## TiVO4 [P-421m], (100) surface, 9.1 Å film
PBEsol results
remark: doubtful
density of states within about 0.2 eV of the Fermi level: 0.231 states/eV per atom
spin polarisation near the Fermi level: 97.34 %

## FeTeS [P21/c, monoclinic], (001) facet, 8.9 Å thin film
PBE results
remark: doubtful
density of states within about 0.2 eV of the Fermi level: 0.648 states/eV per atom

## Na2CdPb [F-43m]
PBEsol results
density of states within about 0.2 eV of the Fermi level: 0.215 states/eV per atom
mean Fermi velocity: 6.904 10⁵ m/s

## barium platinum silicide (BaPtSi3) [I4mm, tetragonal], (100) facet, 4.4 Å thin film
AM05 results
density of states within about 0.2 eV of the Fermi level: 0.520 states/eV per atom

## TiAuCu2 intermetallic [P4/mmm, tetragonal]
PBE results
density of states within about 0.2 eV of the Fermi level: 0.786 states/eV per atom
mean Fermi velocity: 2.617 10⁵ m/s
spin polarisation near the Fermi level: 24.85 %
largest spin moment on one atom: 0.323 μB

## HfTiSi2 [P21/m]
optB86b-vdW results
density of states within about 0.2 eV of the Fermi level: 0.275 states/eV per atom

## MnFe intermetallic [Pm-3m, cubic], (110) facet, 5.8 Å thin film
LDA results
remark: doubtful
density of states within about 0.2 eV of the Fermi level: 1.700 states/eV per atom
spin polarisation near the Fermi level: 53.64 %
largest spin moment on one atom: 2.390 μB

## Ru, (0001) facet, 4.3 Å thin film
r²SCAN results
density of states within about 0.2 eV of the Fermi level: 1.356 states/eV per atom